Calculated properties

| Crystal | Space group | Case | Theory | Remark | Result |
|---|---|---|---|---|---|
| ordered Ge0.5Si0.5O2 | P2_1 | uniaxial strain ε = -3% along [100] | SevenNet-l3i5 (machine-learned potential) | - | energy relative to the unstrained cell 2.319 meV/atom; uniaxial stress, positive in tension -1.606 GPa |
| orthorhombic barium titanate | - | under biaxial strain of -0.8% in the (001) plane | rigid-ion Morse (force field) | doubtful | energy relative to the unstrained cell 1.817 meV/atom; mean in-plane stress, positive in tension -2.878 GPa |